Calculated properties

| Compound | Space group | Case | Method | Remark | Result |
|---|---|---|---|---|---|
| fluorinated monoclinic HfO2(-111), with 18.3 F per nm² | - | ligand transfer F* + PCl3 → Cl* + PFCl2, which hands Cl to a top Hf atom (originally bonded to 5 F and 3 O), 1.31 nm² cell | RPBE//r²SCAN+rVV10 | r2SCAN+rVV10 missed its lab check on barriers; a lower path may exist; the starting site has a lower form; the surface is metastable, as it has a lower form | E<sub>a</sub> from the adsorbed state 1.40 eV; ΔE<sub>TS</sub> (relative to the separated reactants) 2.01 eV; reverse reaction barrier with the products still adsorbed 0.49 eV |
| amorphous In-Ga-Zn oxide (In:Ga:Zn = 4:2:3) | - | Ga atom (neighbours O at 1.81, 1.84 and 1.90 Å; H at 1.59 Å; nearest metal Zn at 2.95 Å; 1.59 Å from the defect) at an O vacancy holding one H (charge -1; as H on metal; the missing O was bonded to 2 In and 1 Ga; nearest metals In at 1.8 Å, In at 1.8 Å, Ga at 2.1 Å, In at 3.1 Å and Ga at 3.2 Å) | DFT (r2SCAN) | not checked against measurements; a learned potential made the glass; it may ionize in a larger cell; metals trap two of the electrons, and in HSE06 such forms are almost never as stable as charge +1; without the cell's charged background, about 0.2 eV higher per unit of positive charge; with the core hole its sign may differ | Ga 1s XPS binding energy shift (initial-state approximation) referenced to the mean of all Ga sites in the defect-free film 0.46 eV; initial-state chemical shift of the Ga 1s XPS binding energy from the same atom's defect-free value 0.46 eV |
| amorphous indium gallium zinc oxide with an atomic ratio of In:Ga:Zn = 2:3:1 | - | Zn atom (bonded to 5 O; 3.20 Å from the defect) at interstitial H (charge -1; as a hydroxyl; nearest metals Zn at 2.3 Å, Ga at 2.5 Å, In at 2.7 Å, In at 3.0 Å and Ga at 3.1 Å) | LAK on r²SCAN geometries | such values missed their lab check; a learned potential made the glass; it may ionize in a larger cell; metals trap two of the electrons, and in HSE06 such forms are almost never as stable as charge +1; includes a lasting rearrangement of the glass | zinc-67 quadrupolar coupling C_Q -9.8 MHz |
| TaN | P-6m2 | interstitial Ga | PBEsol on r²SCAN geometries | not checked against measurements; it pushes an atom of N off its site | dissolution energy of Ga, referenced to bulk Ga 10.41 eV |